Simulation summary

compound; functional; remark; E_b for penetration through the sheet, from the most stable site [eV]
one Sr atom on a free-standing InSe monolayer missing one Se atom from its upper face; HSE06+rVV10 on r2SCAN+rVV10 geometries; "not checked against measurements; leaving the opening costs more; a lower state that displaces an atom of the sheet isn't counted"; 1.25
one Nb atom on suspended single-layer 1H-MoSe₂ with one O substituting for Se on the upper side; rev-vdW-DF2 on r2SCAN+rVV10 geometries; "not checked against measurements; the highest hop lies on one face, not in the crossing; assumes that the spin changes freely; at its deepest site the atom has taken the place of one Mo, which it pushed off; a lower state that displaces an atom of the sheet isn't counted"; 1.89
Na single atom + V_S(top) + V_S(bottom), same column, in free-standing 1H-TaS₂ monolayer; RPBE on rev-vdW-DF2 geometries; not checked against measurements; 3.26